DFT results

r²SCAN predicts that the (100) surface of La2NiAl4Ge2 in I4/mmm (4.2 Å film) has an average DOS within approximately ±0.2 eV of the Fermi level of 0.560 states/eV per atom.
GGA-PBEsol predicts that L12 ScIr3 in Pm-3m has a V/N of 14.8 Å³/atom.
HSE predicts that a neutral native lanthanum interstitial (La_i) in Al2Pt3La in #63 (24-atom supercell, referenced to the pure elements) (remark: doubtful: it includes the strain energy of another functional's geometry) has an E_form of 2.10 eV.
HSE12s+SOC gives the (110) surface plane of AuCa2Sr in #99 (8.0 Å thick) an E_vac − E_F of 2.70 eV.
r2SCAN+D3(BJ) gives a freestanding sheet of Mo2TiS6 in #8 (2 layers thick) a mean NN distance of 2.394 Å, a thickness between the outermost atoms of 9.204 Å and an avg. interlayer spacing of 6.047 Å.
GGA-PBEsol gives a substitutional antimony impurity at the silicon site (Sb_Si) in orthorhombic ZnSiN2 (1 out of 8) an energy of substitution of 6.24 eV.
HSE03 gives Sn2InAu4 in #55 an average DOS within approximately ±0.4 eV of the Fermi level of 0.312 states/eV per atom.
GGA-PBEsol gives W2Ta3C5 in #71 a V/N of 10.6 Å³/atom.